BaMg₂PtGe [I4mm] by DFT-r2SCAN -> principal component of the electric field gradient at the platinum site -26.0 ×10²¹ V/m², Pt quadrupolar asymmetry parameter ηQ 0.00
VRh₂Zn [Fm3̄m] by r2SCAN with spin–orbit coupling -> local orbital moment on V for spin quantisation along the c axis -0.004 μ_B, local orbital moment on Rh for spin quantisation along the c axis -0.006 μ_B, orbital magnetic moment of vanadium with spins along the a axis 0.004 μ_B
BaAg₂GeSe₂S₂ [C2] by r2SCAN+rVV10 -> square root of the a-axis mean-square displacement of S at 298 K 0.122 Å, root mean square displacement (RMSD) of S along the crystallographic b axis at 298 K 0.112 Å, S c-axis RMS displacement at 298 K 0.108 Å
CuAu(101)/CoSi₂(111) (fluorite structure) interface by r2SCAN+rVV10 -> Young contact angle θY 33 deg
Na₂Mn₂SnS₆ [C2/m] by r2SCAN with spin–orbit coupling -> local orbital moment on Mn with [1 0 −0.91] as the spin quantisation axis -0.005 μ_B, local orbital moment on Mn with [1 0 0.93] as the spin quantisation axis 0.005 μ_B
ytterbium(III) selenide [Fddd] by r2SCAN+rVV10 -> CIE a* 3
Ba₃BiRh₂O₉ [P3̄m1] by DFT-r2SCAN -> spin-wave stiffness 307 meV Å², exchange stiffness 1.7 pJ/m
cubic antiperovskite Ca₃GeO, Geᵢ defect by DFT-HSE06 (remark: further charges may be stable) -> (-2/-1) CTL above the VBM 0.10 eV, (-2/-1) CTL below the CBM 0.39 eV
NiTi₂Te₄ [C2/m] by r2SCAN with spin–orbit coupling -> magnetic anisotropy energy density 0.60 MJ/m³, E_MAE 0.20 meV per magnetic atom
Rb₂CoCrS₄ [Fddd] by r2SCAN+rVV10 shifted to the HSE06 gap -> RI (long-wavelength limit) 2.63, ε∞ 7.13, n(589 nm) 2.73, optical birefringence (λ → ∞) 0.957, Δn at 589 nm 1.342, lowest photon energy with direct absorption coefficient α_dir ≥ 1 μm⁻¹ 0.96 eV
LaIrPdGa₂ [P4/nmm], Ir-193 Moessbauer spectrometry by DFT-r2SCAN -> iridium quadrupole splitting Δ -1.24 mm/s, principal component of the electric field gradient at the iridium site -8.02 ×10²¹ V/m², Ir quadrupolar asymmetry parameter ηQ 0.00
La₅SnBi₂ [Pbam] by r2SCAN+rVV10 -> average QTAIM charge of La 1.08 e, average QTAIM charge of Sn -1.90 e, average QTAIM charge of Bi -1.75 e